Computed values

Task: estimate the PET-OMat-S (machine-learned potential) result for SrPd2As2 (I4/mmm).
Answer: formation energy -0.76 eV atom⁻¹

Task: estimate the BLYP result for S₃SeW₂ (P6̄m2) (P6̄m2-ordered, unlike-pair fraction 15%) (remark: doubtful: it includes the strain energy of another functional's geometry).
Answer: formation energy -0.74 eV atom⁻¹

Q: What does PET-MAD-S 1.6 (machine-learned potential) give for CN₅Zr₆ (P3̄m1)?
A: The formation energy is -1.85 eV atom⁻¹.

Task: estimate the vdW-DF-cx result for O₁₂Re₃W (Pmm2) (remark: doubtful: it includes the strain energy of another functional's geometry).
Answer: formation energy -1.77 eV atom⁻¹

In the lab, CdS (P63mc) shows a formation enthalpy of -144.3 kJ/mol, or -0.7478 eV/atom (wurtzite, 298 K).
Q: What does PBE give for wurtzite CdS (P63mc)?
A: The formation energy is -0.64 eV atom⁻¹.

Task: estimate the revTPSS result for In2Ga3PAs4 (R3m) (remark: doubtful: it includes the strain energy of another functional's geometry).
Answer: formation energy -0.23 eV atom⁻¹

Task: estimate the r2SCAN result for WMn (R-3m) (remark: not the ground state; doubtful: it includes the strain energy of another functional's geometry).
Answer: formation energy 0.45 eV atom⁻¹

Q: What does MACE-MPA-0 (machine-learned potential) give for Mn₂SeTe (P6̄m2)?
A: The formation energy is -0.26 eV atom⁻¹.

Task: estimate the r2SCAN result for AlAs₄BGa₂ (P3m1) (remark: doubtful: it includes the strain energy of another functional's geometry).
Answer: formation energy -0.24 eV atom⁻¹

Q: What does PET-OMat-S (machine-learned potential) give for SSeTi (P2/m) (remark: doubtful: it includes the strain energy of another functional's geometry)?
A: The formation energy is -1.19 eV atom⁻¹.

Task: estimate the LDA result for CMoSiTi (R3m) (remark: doubtful: it includes the strain energy of another functional's geometry).
Answer: formation energy -0.48 eV atom⁻¹

Task: estimate the PBEsol result for Pb2CGe (R3m).
Answer: formation energy 0.42 eV atom⁻¹

Task: estimate the PBE result for As₃Ga₄Sb (Pmm2).
Answer: formation energy -0.28 eV atom⁻¹

Q: What does LDA give for CoPtPdNi (Pmmm) (remark: doubtful: it includes the strain energy of another functional's geometry)?
A: The formation energy is 0.08 eV atom⁻¹.

Task: estimate the PET-OMAD-S+D3(BJ) (machine-learned potential) result for InGa3S4 (P3m1).
Answer: formation energy -0.68 eV atom⁻¹

As measured, GeO2 (hexagonal, P3121) has a formation enthalpy of -132.6 kcal/mol, or -1.917 eV/atom.
Q: What does PBEsol give for α-PbO2-type germanium dioxide (Pbcn) (remark: doubtful)?
A: The formation energy is -1.76 eV atom⁻¹.